| crystal | system | theory | remark | log10 of the net rate per site in s⁻¹ at 150 °C, ignoring competing reactions | log10 of the net rate per site in s⁻¹ at 250 °C, ignoring competing reactions | log10 of the net rate per site in s⁻¹ at 350 °C, ignoring competing reactions | log10 of the net rate per site in s⁻¹ at 450 °C, ignoring competing reactions |
|---|---|---|---|---|---|---|---|
| a-SiO2 with a surface OH coverage of 4.1 per nm² | reaction O-H* + ZrCp(NMe2)3 → O-Zr(C5H5)(NMe2)2* + HNMe2 (with further changes of bonds; ZrCp(NMe2)3 = (cyclopentadienyl)tris(dimethylamido)zirconium), lateral cell area 1.45 nm², under 10 Pa of gas | transition-state theory on HSE06-D3(BJ)//r2SCAN+rVV10 | r2SCAN+rVV10 missed its lab check on sticking probabilities; an upper limit; no saddle was found; one patch of a glass that a learned potential made; other bonds change too; the slab has a lower form | 4.2 | 4.1 | 4.1 | 4.1 |